β-Si3N4, substitutional aluminum on the silicon site next to substitutional carbon on the silicon site (Al_{Si}–C_{Si}), charge -1, atom: C with 4 N at 1.45 to 1.58 Å, part of the defect by r²SCAN -> QTAIM atomic charge of C in the ground state 1.22 e
Zr(N(CH3)2) adsorbed on Si-terminated ZrSi2(021) (axes c < a < b) by rev-vdW-DF2 -> q_ads (Bader) 0.98 e, change in work function due to adsorption of one adsorbate per 0.92 nm² -0.82 eV, harmonic ν_max of the adsorbate 2965 cm^-1
AlH2Cl(ads) on RuAl(100) with Al termination by rev-vdW-DF2 (remark: this method missed its lab check) -> adsorption energy E_ads (negative = bound) -2.43 eV, formation energy relative to Al(s), HCl(g) and H2(g) -2.61 eV
2H-AlN, substitutional tungsten on the aluminum site (W_{Al}), charge state +3, free-carrier scattering neglected, defect concentration 1 × 10²⁰ cm⁻³, directionally averaged by HSE06 (partly with r2SCAN force constants) + T-matrix and Boltzmann transport (remark: the same calculation in r2SCAN missed its lab check on dopants that give free carriers) -> lattice thermal conductivity κL at 300 K in the mass-only approximation for defect scattering 121 W/(m·K)
amorphous Ga-Zn mixed oxide with a molar Ga-to-Zn ratio of 1:1, O atom (bonded to 1 Ga and 2 Zn; 1.91 Å from the defect) at interstitial H (charge -1; as a hydroxyl; nearest metals Ga at 2.5 Å, Ga at 2.5 Å, Zn at 2.5 Å, Zn at 2.6 Å and Zn at 2.8 Å) by r²SCAN (remark: such values missed their lab check; a learned potential made the glass; metals trap two of the electrons, and in HSE06 such forms are almost never as stable as charge +1) -> C_Q (e²qQ/h) of ¹⁷O 4.27 MHz, ηQ 0.43
Al2O3 on (001) germanium, O atom (bonded to 2 Al at 1.67 to 1.69 Å with an angle of 123°; 6.3 Å into the amorphous Al2O3 from the interface) in a stack by HSE06 ΔSCF (remark: atoms' shifts narrowly missed their lab check; one small model of the interface) -> O 1s binding energy shift relative to the average inside the amorphous Al2O3 -1.09 eV
Si(nPr)Cl3 adsorbed on bare β-Mo2N(001), 0.69 intact molecules per nm² by rev-vdW-DF2 (remark: the surface is metastable, as it has a lower form; at best metastable, as a reacted form is lower in r2SCAN+rVV10; a bond of the surface opens) -> shortest Si(adsorbate)-N(surface) bond length 1.75 angstrom
diamond-cubic C Σ3 (771)/(113)[1-10] ATGB by GGA-PBEsol (remark: not checked against measurements; a lower structure may exist; may depend on the cell's size) -> ideal work of separation 8.71 J m-2